Formula; Space group; Case; Theory; Remark; Result
NiY2BaO5; Immm, No. 71; temperature: 300, mass of: Ba, mass: 34.0; Boltzmann equation in r2SCAN, with Ba's mass set to 34; without scattering by spins; "κL along b at 300 K (r2SCAN, phonon BTE, modified mass for one element) 3.81 W/m-K; r²SCAN Boltzmann transport lattice thermal conductivity κ_lat along c at 300 K with an artificial mass for one element 3.48 W/m-K"
SrSn2P2; R-3m; temperature: 300, mass of: P, mass: 75.0; Boltzmann equation in r2SCAN, with P's mass set to 75; without scattering by electrons; "κL along b at 300 K (r2SCAN, phonon BTE, modified mass for one element) 5.23 W/m-K; r²SCAN Boltzmann transport lattice thermal conductivity κ_lat along c at 300 K with an artificial mass for one element 2.68 W/m-K"
SrMgCoN2; C2/m; temperature: 300, mass of: Mg, mass: 40.1; Boltzmann equation in r2SCAN, with Mg's mass set to 40.1; without scattering by spins; "κL along b at 300 K (r2SCAN, phonon BTE, modified mass for one element) 7.24 W/m-K; r²SCAN Boltzmann transport lattice thermal conductivity κ_lat along c at 300 K with an artificial mass for one element 7.08 W/m-K"
Ga2BiAs; I-42d; temperature: 300, mass of: Bi, mass: 121.8; Boltzmann equation in r2SCAN+rVV10, with Bi's mass set to 121.8; without scattering by electrons; "κL along b at 300 K (r2SCAN, phonon BTE, modified mass for one element) 14.41 W/m-K; r²SCAN Boltzmann transport lattice thermal conductivity κ_lat along c at 300 K with an artificial mass for one element 13.22 W/m-K"
IrAl6O12; R-3, No. 148; temperature: 300, mass of: Al, mass: 114.8; Boltzmann equation in r2SCAN, with Al's mass set to 114.8; without scattering by spins; "κL along b at 300 K (r2SCAN, phonon BTE, modified mass for one element) 8.10 W/m-K; r²SCAN Boltzmann transport lattice thermal conductivity κ_lat along c at 300 K with an artificial mass for one element 8.30 W/m-K"
VCa2O3; P-3m1, No. 164; temperature: 300, mass of: V, mass: 200.0; Boltzmann equation in r2SCAN, with V's mass set to 200; without scattering by spins; "κL along b at 300 K (r2SCAN, phonon BTE, modified mass for one element) 17.99 W/m-K; r²SCAN Boltzmann transport lattice thermal conductivity κ_lat along c at 300 K with an artificial mass for one element 11.63 W/m-K"
GaNb3N; Cmcm, No. 63; temperature: 300, mass of: N, mass: 70.0; Boltzmann equation in r2SCAN, with N's mass set to 70; "without scattering by electrons; metallic, and in good metals electrons carry most of the heat; the lattice part leaves out scattering by electrons, so may be too high"; "κL along b at 300 K (r2SCAN, phonon BTE, modified mass for one element) 9.73 W/m-K; r²SCAN Boltzmann transport lattice thermal conductivity κ_lat along c at 300 K with an artificial mass for one element 13.60 W/m-K"
manganese bismuth selenide; C2/m, No. 12; temperature: 300, mass of: Bi, mass: 121.8; Boltzmann equation in r2SCAN+rVV10, with Bi's mass set to 121.8; without scattering by spins; "κL along b at 300 K (r2SCAN, phonon BTE, modified mass for one element) 1.74 W/m-K; r²SCAN Boltzmann transport lattice thermal conductivity κ_lat along c at 300 K with an artificial mass for one element 0.66 W/m-K"
Ba4Se3Br; I4/mmm, No. 139; temperature: 300, grain: 20, mass of: Br, mass: 127.6; Boltzmann equation in r2SCAN+rVV10, with Br's mass set to 127.6; "without scattering by electrons; metallic, and in good metals electrons carry most of the heat; the lattice part leaves out scattering by electrons, so may be too high"; "κL along b at 300 K (r2SCAN, phonon BTE, modified mass for one element) 9.42 W/m-K; r²SCAN Boltzmann transport lattice thermal conductivity κ_lat along c at 300 K with an artificial mass for one element 7.48 W/m-K; direction-averaged κL (20 nm grains, 300 K, r²SCAN phonon BTE, one element's mass changed) 2.87 W/m-K"
Y3CrO6; R-3; temperature: 300, grain: 20, mass of: Cr, mass: 101.1; Boltzmann equation in r2SCAN, with Cr's mass set to 101.1; without scattering by spins; "κL along b at 300 K (r2SCAN, phonon BTE, modified mass for one element) 14.76 W/m-K; r²SCAN Boltzmann transport lattice thermal conductivity κ_lat along c at 300 K with an artificial mass for one element 12.05 W/m-K; direction-averaged κL (20 nm grains, 300 K, r²SCAN phonon BTE, one element's mass changed) 3.90 W/m-K"
NpSc6O12; R-3, No. 148; temperature: 300, grain: 50, mass of: Sc, mass: 164.9; Boltzmann equation in r2SCAN, with Sc's mass set to 164.9; without scattering by spins; "κL along b at 300 K (r2SCAN, phonon BTE, modified mass for one element) 4.70 W/m-K; r²SCAN Boltzmann transport lattice thermal conductivity κ_lat along c at 300 K with an artificial mass for one element 6.27 W/m-K; direction-averaged κL (50 nm grains, 300 K, r²SCAN phonon BTE, one element's mass changed) 2.80 W/m-K"
Ga4MnZnS8; P-4, No. 81; temperature: 300, mass of: S, mass: 79.0; Boltzmann equation in r2SCAN+rVV10, with S's mass set to 79; without scattering by spins; "κL along b at 300 K (r2SCAN, phonon BTE, modified mass for one element) 7.34 W/m-K; r²SCAN Boltzmann transport lattice thermal conductivity κ_lat along c at 300 K with an artificial mass for one element 10.16 W/m-K"